GaAl2PAs2 (Cm); DFT (PBEsol); calculated widest band gap in the vicinity of the Fermi level 1.314 eV; calculated occupied-unoccupied gap 1.314 eV